Simulation summary

[PBEsol on HSE06 geometries] gallium arsenide, tellurium–vacancy complex (Te_As–Va_Ga), net charge 0, S = 1 spin state, roughly trigonal (C_3v) (remark: the ground state is unsure; probably depends on the cell's size): net spin on all the As atoms = 1.65 electrons, net spin on all the Ga atoms = 0.34 electrons, net spin on all the Te atoms = 0.02 electrons
[DD-PBE0 on HSE06 geometries] gallium nitride, arsenic–calcium complex (As_N–Ca_Ga), S = 1/2 center, net charge 0, symmetry ~C3v: net spin on all the As atoms = 0.59 electrons, net spin on all the Ca atoms = 0.09 electrons, net spin on all the Ga atoms = 0.04 electrons, net spin on all the N atoms = 0.28 electrons